crystal & symmetry & system & theory & remark & result \\
\hline
Ti$_2$SiN & #166 & - & HSE06 & - & formation energy -1.16 eV/atom \\
BaLuTe2F & P4/mmm & - & LDA & - & calculated smallest direct gap 0.588 eV \\
La$_2$Lu$_2$SiGeO & #107 & - & r2SCAN+rVV10 & - & volume 22.9 Å³/atom \\
Ag2CuSn & Fm-3m & at 4 GPa & HSE06 & - & volume 17.0 Å³/atom \\
Zn$_5$SeTe$_4$ & #82 & - & GW (G₀W₀@r2SCAN) & - & calculated band gap 2.37 eV \\
Sb4Te3 & R-3m & - & LDA & - & volume 30.8 Å³/atom \\
TaMnSe$_5$ & #11 & - & PBEsol+DMFT & not the ground state & largest lasting moment of a d shell in the paramagnet 3.658 μB; largest instantaneous moment of a d shell 3.814 μB \\
In$_2$ZrCl$_6$ & #164 & - & SCAN+rVV10 & - & volume 27.2 Å³/atom \\
CdS & R3m & -1.5% uniaxial strain along [1-100] & PET-OMat-S+D3(BJ) (machine-learned potential) & - & energy relative to the unstrained cell 0.776 meV/atom; uniaxial stress, positive in tension -0.653 GPa \\
KNaTa$_2$O$_6$ & #38 & +1.5% (001) biaxial strain & MACE-MPA-0 (machine-learned potential) & - & volume 13.1 Å³/atom \\
K$_2$HgF$_6$ & #225 & - & PET-MAD-S 1.6 (machine-learned potential) & - & shear modulus (Hill average) 9.28 GPa; Young's modulus (Hill average) 24.65 GPa; elastic constant C11 33.21 GPa; elastic constant C12 19.30 GPa; elastic constant C44 11.26 GPa; Poisson's ratio (Hill average) 0.328 \\
Mg$_3$HfTi$_2$Ag$_6$ & #65 & - & MACE-MPA-0 (machine-learned potential) & - & volume 18.4 Å³/atom \\